europium hydride bromide (EuHBr) (No. 129), (100)-oriented surface, 10.1 Å film by r²SCAN => ionization energy 2.32 eV
CaZnGe (P-6m2), neutral Zn vacancy (site 1 of 2), 36-atom cell, from the pure elements by GGA-PBEsol => formation energy 1.20 eV
Al4Ga2Ba, (110) slab, about 9 Å thick (on the ordered crystal's own axes), with In for the outermost Ga by r²SCAN => calculated band gap 0.00 eV
Pb6S5Se (No. 164), neutral V_S defect (site 1 of 3), 36-atom cell by WC => calculated gap between filled and empty levels 0.130 eV
Cs3Al2GaBi3H3 (R3) by evGW0@PBEsol => calculated band gap 0.85 eV
In2Mg2Ca2Ba (No. 166), Ge_In defect, 1 in 8 by GGA-PBEsol => substitution energy -0.44 eV
Al3CuRh4 (No. 166), neutral V_Cu defect, 32-atom cell by GGA-PBEsol => density of states within about 0.4 eV of the Fermi level 0.403 states/eV per atom
Sc4N2Te3 (No. 62) by PET-OMat-S (machine-learned potential) => formation energy -1.47 eV per atom